When YMgHgCd (F-43m) is calculated with r2SCAN, the density ρ is 7.77 g cm⁻³, the decomposition energy (negative if stable) is 4 meV/atom, the cohesive energy is 2.27 eV per atom and the Fermi-level density of states is 0.31 per eV per atom.